First-principles data

NbWS2Se2 [P3m1], P-on-Se substitution (P_Se) (next to 3 Nb), sublattice concentration 1/8 / LDA / density of states N(E) averaged over approximately EF ± 0.4 eV 0.414 states/eV per atom
Ca2SnGe2 [P4/mbm], neutral Sn antisite on the Ca site (Sn_Ca), 30-atom supercell / GGA-PBEsol / density of states N(E) averaged over approximately EF ± 0.4 eV 0.406 states/eV per atom
FeAl6 [Cmcm] / GGA-PBEsol / density of states N(E) averaged over approximately EF ± 0.4 eV 0.335 states/eV per atom
HfWO5 [Pm], neutral W self-interstitial (W_i), 28-atom supercell / GGA-PBEsol / density of states N(E) averaged over approximately EF ± 0.4 eV 0.299 states/eV per atom
YRh2Si2 [I4/mmm], Co-on-Rh substitution (Co_Rh), sublattice concentration 1/10 / GGA-PBEsol / density of states N(E) averaged over approximately EF ± 0.4 eV 0.445 states/eV per atom
LaIrSi3 [I4mm] / WC / density of states N(E) averaged over approximately EF ± 0.4 eV 0.324 states/eV per atom
Si2CGe [P-4m2], Al-on-Si substitution (Al_Si) (next to 4 C), dopant: Al, 6.25% / r²SCAN / density of states N(E) averaged over approximately EF ± 0.4 eV 0.099 states/eV per atom
BaCaTiRuO6 [Pmmm] / LDA / density of states N(E) averaged over approximately EF ± 0.4 eV 0.337 states/eV per atom / GH 92.66 GPa / Young's modulus (Voigt–Reuss–Hill average) 242.1 GPa